First-principles data

N interstitial in an Pt(111)-electroded amorphous HfO₂ stack (0.9 Å from the electrode's outer plane at interface 1, 9.9×10¹³ per cm²) was studied in DFT-HSE06 (remark: one site in one model; run without spin), where its number of electrons the electrode gains from the defect, from Bader analysis equals -0.90 and its Q_Bader(N) equals -0.92 e. Within DFT-r2SCAN, a TiN(111)/orthorhombic Hf₀.₅Zr₀.₅O₂/TiN(111) heterostructure with one Zr atom replaced by Si (2.1 Å from the electrode's outer plane at interface 1, at a site bonded to 6 O, 6.3×10¹³ per cm²) (remark: one site in one model; the defect moves or rebonds away from this site; includes another atom's leaving its site) is found to have a number of electrons the electrode gains from the defect, from Bader analysis of -0.16, a shortest bond distance from the Si atom, to a neighboring O of 1.76 Å and a Q_Bader(Si) of -0.46 e. the C_O substitutional defect in an Ru(0001)/amorphous Al₂O₃/Ru(0001) metal-insulator-metal stack (1.3 Å from the electrode's outer plane at interface 1, at a site bonded to 2 Al + 1 Ru, 10.5×10¹³ per cm²) was studied in DFT-PBEsol (remark: one site in one model; the defect moves or rebonds away from this site), where its number of electrons the electrode gains from the defect, from Bader analysis equals 0.37 and its Q_Bader(C) equals -1.05 e. Within DFT-r2SCAN, oxygen vacancy in a metal-insulator-metal structure with amorphous Al₂O₃ and W(110) electrodes (1.4 Å from the electrode's outer plane at interface 1, at a site bonded to 1 Al + 3 W, 8.8×10¹³ per cm²) (remark: one site in one model; unstable Bader basins) is found to have a number of electrons the electrode gains from the defect, from Bader analysis of 0.96. Within DFT-r2SCAN, a vacancy on an O site in a stack of amorphous ZrO₂ with TiN(001) electrodes on both sides (6.0 Å from the electrode's outer plane at interface 1, in the amorphous ZrO2, at a site bonded to 3 Zr, 8.6×10¹³ per cm²) (remark: one site in one model; only metastable here) is found to have a number of electrons the electrode gains from the defect, from Bader analysis of 0.65 and a shortest distance across the vacancy, Zr-Zr of 3.72 Å. substitutional Al_Hf in a Mo(110)/m-HfO₂(010)/Mo(110) stack with 5.6 excess O atoms per nm² (3.3 Å from the electrode's outer plane at interface 1, in the monoclinic HfO2, at a site bonded to 7 O, 9.4×10¹³ per cm²) was studied in DFT-HSE06 (remark: one site in one model; includes another atom's leaving its site), where its number of electrons the electrode gains from the defect, from Bader analysis equals -0.53 and its Q_Bader(Al) equals 2.57 e. Within LAK, an orthorhombic Hf₀.₅Zr₀.₅O₂ MIM capacitor with (001)-oriented W electrodes and one Hf replaced by Si (1.0 Å from the electrode's outer plane at interface 1, at a site bonded to 6 O, 7.5×10¹³ per cm²) (remark: one site in one model; the defect moves or rebonds away from this site) is found to have a number of electrons the electrode gains from the defect, from Bader analysis of -2.22 and a Q_Bader(Si) of -0.88 e. F_O in the TiN(001)–m-HfO₂(010)–TiN(001) capacitor stack with 7.5 surplus O per nm² (1.6 Å from the electrode's outer plane at interface 1, at a site bonded to 1 Hf + 1 Ti, 9.4×10¹³ per cm²) was studied in DFT-PBEsol (remark: one site in one model), where its number of electrons the electrode gains from the defect, from Bader analysis equals 0.31 and its Q_Bader(F) equals -0.74 e. interstitial Cl in a stack of amorphous SiO2 between Mo(110) electrodes with 1.8 more O per nm² (1.9 Å from the electrode's outer plane at interface 1, 8.9×10¹³ per cm²) was studied in DFT-HSE06 (remark: one site in one model), where its number of electrons the electrode gains from the defect, from Bader analysis equals -0.55 and its Q_Bader(Cl) equals -0.60 e. H interstitial in a stack of monoclinic HfO₂(010) between two W(110) electrodes (2.0 Å from the electrode's outer plane at interface 1, 9.4×10¹³ per cm²) was studied in DFT-r2SCAN (remark: one site in one model), where its number of electrons the electrode gains from the defect, from Bader analysis equals -0.42, its shortest bond distance from the H atom, to a neighboring W equals 1.81 Å and its Q_Bader(H) equals -0.62 e. the Y_Hf substitutional defect in an Ru(0001)/amorphous HfO₂/Ru(0001) metal-insulator-metal stack (2.7 Å from the electrode's outer plane at interface 1, at a site bonded to 5 O + 3 Ru, 10.5×10¹³ per cm²) was studied in DFT-PBEsol (remark: one site in one model), where its number of electrons the electrode gains from the defect, from Bader analysis equals -0.29 and its Q_Bader(Y) equals 2.08 e. interstitial H in a stack of amorphous Al2O3 between TiN(001) electrodes with 5.2 more O per nm² (2.5 Å from the electrode's outer plane at interface 1, 8.6×10¹³ per cm²) was studied in LAK (remark: one site in one model), where its number of electrons the electrode gains from the defect, from Bader analysis equals 0.35 and its Q_Bader(H) equals 0.62 e. Within LAK, interstitial H in a stack of amorphous HfO2 and amorphous SiO2 between TiN(001) electrodes with 1.7 more O per nm² (10.4 Å from the electrode's outer plane at interface 2 (with the amorphous SiO2) and 0.5 Å from the boundary between the oxides, in the amorphous SiO2, 8.6×10¹³ per cm²) (remark: one site in one model) is found to have a number of electrons the electrode gains from the defect, from Bader analysis of -0.52 and a Q_Bader(H) of -0.74 e. interstitial H in a stack of amorphous HfO2 between TaN(001) electrodes (7.7 Å from the electrode's outer plane at interface 1, in the amorphous HfO2, 8.0×10¹³ per cm²) was studied in LAK (remark: one site in one model), where its number of electrons the electrode gains from the defect, from Bader analysis equals -0.04 and its Q_Bader(H) equals -0.55 e. Within LAK, O vacancy (V_O) in an MIM stack of amorphous SiO₂ with TaN(001) electrodes, 4.0 more O atoms/nm² (3.9 Å from the electrode's outer plane at interface 1, in the amorphous SiO2, at a site bonded to 2 Si, 8.0×10¹³ per cm²) (remark: one site in one model) is found to have a number of electrons the electrode gains from the defect, from Bader analysis of 0.01. O interstitial in an Pt(111)-electroded amorphous ZrO₂ stack (1.1 Å from the electrode's outer plane at interface 1, 9.9×10¹³ per cm²) was studied in DFT-PBEsol (remark: one site in one model), where its number of electrons the electrode gains from the defect, from Bader analysis equals -0.90 and its Q_Bader(O) equals -0.94 e. a vacancy on an O site in a stack of amorphous HfO₂ with Ti₃AlC(001) electrodes on both sides (1.8 Å from the electrode's outer plane at interface 1, at a site bonded to 1 Al + 2 Hf, 7.2×10¹³ per cm²) was studied in DFT-r2SCAN (remark: one site in one model), where its number of electrons the electrode gains from the defect, from Bader analysis equals 1.02 and its minimum distance across the vacancy between its Al and Hf neighbors equals 3.30 Å. Within LAK, O vacancy (V_O) in an MIM stack of amorphous Ta₂O₅ with TiN(001) electrodes, 5.2 more O atoms/nm² (1.9 Å from the electrode's outer plane at interface 2, at a site bonded to 1 Ta + 1 Ti, 8.6×10¹³ per cm²) (remark: one site in one model; only metastable here) is found to have a number of electrons the electrode gains from the defect, from Bader analysis of 0.80. the Cl_O substitutional defect in an Mo(110)/amorphous Al₂O₃/Mo(110) metal-insulator-metal stack (1.8 Å from the electrode's outer plane at interface 1, at a site bonded to 1 Al + 3 Mo, 8.9×10¹³ per cm²) was studied in DFT-HSE06 (remark: one site in one model; includes another atom's leaving its site), where its number of electrons the electrode gains from the defect, from Bader analysis equals 0.29 and its Q_Bader(Cl) equals -0.68 e. a vacancy on an O site in an Ru(0001)/a-SiO₂/Ru(0001) stack enriched by 1.1 O atoms per square nanometre (6.0 Å from the electrode's outer plane at interface 1, in the amorphous SiO2, at a site bonded to 2 Si, 10.5×10¹³ per cm²) was studied in LAK (remark: one site in one model; unstable Bader basins), where its number of electrons the electrode gains from the defect, from Bader analysis equals 0.00.